| crystal | space group | system | functional | remark | total magnetic moment per atom [μB/atom] |
|---|---|---|---|---|---|
| V₂Pd₂AgAu | C2 | - | mBEEF | - | 0.63 |
| RbCrI3 | C2/m | (100) surface, 6.8 Å film | HSE12 | - | 0.80 |
| Fe₂ZnAl | I-4m2 | (100) surface plane, film 5.4 angstroms in thickness | r2SCAN | - | 1.29 |
| MnSeTe | P3m1 | sheet, 1 layer | rVV10 | - | 0.95 |
| NiRe₂O₈ | P-3m1 | - | vdW-DF2 | - | 0.18 |
| LaCo₂Pt₃ | Cmmm | - | PBEsol | - | 0.59 |
| Ca₂CuFeO₃S | - | (100) film, ~8 Å thick | PBEsol | - | 0.54 |
| VSn₂ | - | (0001) film, ~7 Å thick | HSE06 | - | 0.95 |
| PuOF | P4/nmm | - | r2SCAN | - | 1.67 |
| Fe2Co3Ga | P-3m1 | (10-10) surface, 3.4 Å film | r2SCAN | - | 1.86 |
| Co2PdNi | P-6m2 | (11-20) surface, 3.8 Å film | r2SCAN+SOC | - | 1.32 |
| V₂CrB₆ | P6/mmm | (10-10) surface plane, film 13.3 angstroms in thickness | PBEsol | - | 0.05 |
| Pb2CrReO6 | Fm-3m | - | PBEsol | doubtful | 0.10 |
| CrAl3 | - | (0001) film, about 9 Å thick, with Zn for the outermost Al | MS0 | - | 0.91 |
| MnCu₃Te₄ | P-43m | - | PBEsol | - | 0.27 |
| Ni₂Zn₂Ge | - | (10-10) film, film thickness ~14 Å, plane indexed on the ordered lattice, Co replacing the outermost Ni atoms | PBEsol | - | 0.05 |